Within r²SCAN ΔSCF on r²SCAN+rVV10 geometries, a C atom (in C3H7Cl2Si; bonded to 2 H, C and Si) of the adsorbed product of the step O-H* + Si(nPr)Cl3 → O-Si(nPr)Cl2* + HCl on OH-terminated amorphous SiO<sub>2</sub> (4.1 OH nm⁻²) (coverage 0.69 per nm²) (remark: not checked against measurements; one small patch, and a learned potential made the glass; the surface is metastable, as it has a lower form; the product may have lower forms) is found to have a core-level C 1s binding-energy shift (relative to C bonded to 2 H, C and Si in gaseous Si(nPr)Cl3) of -0.53 eV, an initial-state part of the C 1s shift (relative to C bonded to 2 H, C and Si in gaseous Si(nPr)Cl3) of 0.02 eV and a final-state (screening) part of the C 1s shift (relative to C bonded to 2 H, C and Si in gaseous Si(nPr)Cl3) of -0.55 eV.